Crystal & Case & Functional & Remark & log₁₀ of the reaction probability per gas-surface collision at 300 °C, without blocking by the layer \\
\hline
surface reaction (CH₃)₂NNH₂_ads → N(CH₃)₂_ads + NH₂_ads on Ru(0001) with a F precoverage of 11.8 × 10¹⁴ atoms/cm² & periodic surface cell of 1.02 square nanometres & harmonic transition-state theory on optB88-vdW//rev-vdW-DF2 & the same calculation in rev-vdW-DF2 missed its lab check on clean surfaces' barriers; the barrier may be too high, as the path starts above the reactants' lowest state; any barrier to entering the layer is left out; may be too fast, as any rise to the separated fragments isn't counted & -0.5 \\
Zn(C$_2$H$_5$)$_2$* dissociation into Zn(C$_2$H$_5$)* and C$_2$H$_5$* on Cl-precovered Mo(110) (8.0 Cl/nm²) & A = 1.12 nm² & harmonic transition-state theory on r2SCAN+rVV10//rev-vdW-DF2 & the same calculation in rev-vdW-DF2 missed its lab check on clean surfaces' barriers; the saddle has no imaginary mode on a rigid slab; the layer rearranges into a higher form than its reference, and a lower one may exist; may be too fast, as any rise to the separated fragments isn't counted & -0.9 \\